First-principles data

compound  space group  system  theory  remark  result
rutile NbO2  P42/mnm  at 9 GPa  r²SCAN+rVV10  -  density of electronic states g(E) within roughly 0.2 eV on either side of the Fermi level 0.428 states/eV per atom
Cd2Ge2N3Br3  R3, No. 146  -  r²SCAN  doubtful: the gap is so narrow that the bands may be crossed or inverted  computed lowest direct band-gap energy E_dir 0.044 eV
VMn  Pm-3m  -  GGA-PBE  -  density of electronic states g(E) within roughly 0.2 eV on either side of the Fermi level 0.362 states/eV per atom; mean Fermi velocity ⟨vF⟩ 4.943 10⁵ m/s; Drude plasma energy ħω_p averaged over directions 4.706 eV; bulk resistivity × MFP, directional mean 13.44 10⁻¹⁶ Ω m²
Zn2Mg5O7  I4/mmm, No. 139  uniaxial strain ε = -2.4% along [001]  SevenNet-l3i5 (machine-learned potential)  -  volume per atom 9.7 A^3/atom
GeSi5N8  Pm  +1.6% biaxial strain in the (010) plane  GFN1-xTB (tight binding)  -  volume per atom 11.8 A^3/atom
Sr2Ag2AsPb  P-6m2, No. 187  -  GGA-PBE  -  formation energy from the elements -0.54 eV per atom
Cu2AlGaO4  P-3m1  -  SevenNet-l3i5+D3(BJ) (machine-learned potential)  without LO-TO splitting  highest phonon wavenumber at q = 0 (without LO–TO splitting) 783 cm-1
Al2Ta3Ti3C4  P-3m1, No. 164  biaxially strained by -1.6% in the (11-20) plane  GGA-PBE  -  unit-cell edge length c 18.63 Å; ρ_calc 8.526 g/cc; ⟨dNN⟩ 2.246 Å; shortest C nearest-neighbour distance 2.064 Å; maximum first-shell C–neighbour separation r_max 2.220 Å; perpendicular strain ε⊥ along the (11-20) normal 0.836 %